Calculations on a sheet of GeSb2SeTe3 (+1.2% uniaxial strain in its plane, at right angles to a shortest lattice vector) with GGA-PBE (remark: doubtful) yield an ionisation energy of 5.80 eV.

Calculations on a 2D form of MoSeTe (+2.4% biaxial strain in its plane) with GGA-PBEsol (remark: doubtful) yield an ionisation energy of 5.58 eV.

Calculations on a 2D form of SnGeBi4Te8 with GGA-PBEsol yield an ionisation energy of 4.91 eV.

Calculations on a 2D form of HfZrS4 (on the lattice of HfTiS4) with optB86b-vdW yield an ionisation energy of 6.28 eV.

Calculations on a 2D form of BiSb3Se6 (+0.75% biaxial strain in its plane) with WC yield an ionisation energy of 5.70 eV.

Calculations on a 2D form of PtSe2 (+1.5% biaxial strain in its plane) with PBE+SOC yield an ionisation energy of 5.63 eV.

With GGA-PBE, we obtain for a sheet of ReNbS2Te2 (+2.4% biaxial strain in its plane) (remark: doubtful) an ionisation energy of 4.24 eV.

Calculations on a 2D form of TlGaSe2 with HSE06@PBE (remark: doubtful) yield an ionisation energy of 5.66 eV.

With HSE, we obtain for a 2D form of WMo2S6 (+2.4% biaxial strain in its plane) an ionisation energy of 6.17 eV.

Calculations on a 2D form of Sb2SeTe2 (+2.4% biaxial strain in its plane) with HSE yield an ionisation energy of 5.52 eV.

With GGA-PBEsol, we obtain for a 2D form of Hf3S5Te (remark: doubtful) an ionisation energy of 5.12 eV.

With PW91, we obtain for a sheet of ZnSnBr6 (+1% biaxial strain in its plane) an ionisation energy of 7.27 eV.

With vdW-DF-cx, we obtain for a 2D form of GeS2 (+3% uniaxial strain in its plane, at right angles to a shortest lattice vector, other dimensions held) an ionisation energy of 5.33 eV.

With PBE+U, we obtain for a sheet of CoPS4 an ionisation energy of 5.93 eV.

With GGA-PBE, we obtain for a sheet of Al4Te2SeS (remark: doubtful) an ionisation energy of 5.14 eV.

With GGA-PBEsol, we obtain for a 2D form of MnI2 (remark: not the ground state) an ionisation energy of 5.26 eV.

With GGA-PBE, we obtain for a 2D form of ScInSb2S6 (remark: doubtful) an ionisation energy of 5.76 eV.

Calculations on a sheet of WTe2 with GGA-PBEsol yield an ionisation energy of 4.76 eV.

Calculations on a 2D form of SnPtSe2S2 with GGA-PBEsol yield an ionisation energy of 5.42 eV.

With GGA-PBE, we obtain for a 2D form of SnMoS4 an ionisation energy of 5.94 eV.

With r²SCAN, we obtain for a 2D form of SnMgO2 (+3% uniaxial strain along a shortest lattice vector, other dimensions held) (remark: doubtful) an ionisation energy of 3.83 eV.

With vdW-DF-cx, we obtain for a 2D form of GeBi2Te4 (+2% biaxial strain in its plane) (remark: doubtful) an ionisation energy of 5.44 eV.

Calculations on a 2D form of Ga2SeS with GGA-PBE (remark: doubtful) yield an ionisation energy of 6.14 eV.

Calculations on a 2D form of Sn2STe (+2% biaxial strain in its plane) with GGA-PBE yield an ionisation energy of 4.31 eV.